DFT results

With DFT-r2SCAN, we obtain for TiV2Mn2Co (space group P-3m1) a net magnetic moment of 0.22 μB per atom.

Calculations on Zr4TlC3Sb (space group R3m) with DFT-r2SCAN yield a net magnetic moment of 0.00 μB per atom.

Calculations on K2SnCl4 (space group Cc) with DFT-r2SCAN yield a net magnetic moment of 0.00 μB per atom.

Calculations on Ti5TaC6 (space group C2/m) with DFT-r2SCAN yield a net magnetic moment of 0.00 μB per atom.

Calculations on osbornite (TiN) with r2SCAN+rVV10 yield a net magnetic moment of 0.00 μB per atom.

With DFT-r2SCAN, we obtain for Tc9Al8Ge10 (space group Cm) a net magnetic moment of 0.00 μB per atom.

Calculations on Ac2Hf2O7 (space group Fd-3m) with DFT-HSE06 yield a net magnetic moment of 0.00 μB per atom.

Calculations on GaAl2Te3 (space group C2/m) with r2SCAN+rVV10 yield a net magnetic moment of 0.00 μB per atom.

With r2SCAN+D4, we obtain for BiMoO4Cl (space group P21/m) a net magnetic moment of 0.00 μB per atom.

Calculations on Ca8Gd15AgO32 (space group C2/m) with DFT-r2SCAN (remark: the magnetic order is undecided) yield a net magnetic moment of 0.12 μB per atom.

Calculations on Li6TlPb8Cl24 (space group C2) with HSEsol yield a net magnetic moment of 0.00 μB per atom.

Calculations on Mo2GaN (space group P63/mmc) with DFT-r2SCAN yield a net magnetic moment of 0.00 μB per atom.